Calculated properties

low-density non-crystalline InGaZnO₄ (mass density 5.53 g/cm³), Ga atom (bonded to 4 O at 1.81 to 1.86 Å), defect-free, quenched sample 7 by LAK on r²SCAN geometries (remark: such values missed their lab check; a learned potential made the glass) -> NQCC C_Q for Ga-71 12.1 MHz